DFT results

Q: What does r2SCAN+rVV10 give for a free-standing (110) film of 8 cation layers cut from polar orthorhombic (Pca21) Hf0.5Zr0.5O2 (polar axis c, Hf and Zr in alternate planes, at +3% biaxial strain, bare) (remark: not checked against measurements)?
A: The effective coordination number in cation layer 1 (counted from the surface, mean of both faces) is 5.1, the effective coordination number in cation layer 2 (counted from the surface, mean of both faces) is 6.3, the effective coordination number in cation layer 3 (counted from the surface, mean of both faces) is 6.7 and the effective coordination number in cation layer 4 (counted from the surface, mean of both faces) is 6.6.

Q: What does r2SCAN+rVV10 give for a slab model of the tetragonal HfO<sub>2</sub> (001) surface (P42/nmc, free-standing, 6 cation layers) (hkl in the 3.6 × 3.6 × 5.2 Å cell setting, 2×1 surface supercell, pristine surfaces) (remark: not checked against measurements; it may have no barrier to the lower form; only metastable)?
A: The effective coordination number in cation layer 1 (counted from the surface, mean of both faces) is 4.7, the effective coordination number in cation layer 2 (counted from the surface, mean of both faces) is 5.8 and the effective coordination number in cation layer 3 (counted from the surface, mean of both faces) is 6.2.